[PBEsol] Nb3Co3C (Fd-3m, no. 227): shear modulus G = 131 GPa, Young modulus = 335 GPa
[r2SCAN+rVV10] LiSb2(PO4)3 (P2_1/c, no. 14): shear modulus G = 36 GPa, Young modulus = 88 GPa
[r²SCAN] KGe2N3 (Cmc2_1, no. 36): shear modulus G = 88 GPa, Young modulus = 223 GPa
[r2SCAN+rVV10] Pt2Bi3Se (P-3m1, no. 164): shear modulus G = 24 GPa, Young modulus = 64 GPa
[r²SCAN] HfZr (P-6m2, no. 187): shear modulus G = 62 GPa, Young modulus = 155 GPa
[r2SCAN+rVV10] α-manganese(II) sulfide: shear modulus G = 49 GPa, Young modulus = 124 GPa
[r2SCAN+U] Ca2MnF6 (P42/mnm): shear modulus G = 26 GPa, Young modulus = 69 GPa
[r²SCAN] sodium ditungstate (Na2W2O7) (Cmc2_1, no. 36): shear modulus G = 48 GPa, Young modulus = 122 GPa
[r²SCAN] Hf3Al3N (Fd-3m, no. 227): shear modulus G = 100 GPa, Young modulus = 247 GPa
[r2SCAN+rVV10] Pr2CuGe3 (Fmmm, no. 69): shear modulus G = 65 GPa, Young modulus = 157 GPa
[r²SCAN] AgZn2GaS4 (I-42m): shear modulus G = 28 GPa, Young modulus = 75 GPa
[r²SCAN] Y2AlGe3 (Pnma, no. 62): shear modulus G = 45 GPa, Young modulus = 113 GPa
[r²SCAN] Ni8GeSi7 (P-1, no. 2): shear modulus G = 89 GPa, Young modulus = 228 GPa
[r2SCAN+rVV10] thorium sesquisulfide (Th2S3) (C2/m, no. 12): shear modulus G = 26 GPa, Young modulus = 67 GPa
[r²SCAN] Y2Ni2In (P4/mbm, no. 127): shear modulus G = 39 GPa, Young modulus = 101 GPa
[PBEsol] BaCu2Ga (R-3m, no. 166): shear modulus G = 23 GPa, Young modulus = 61 GPa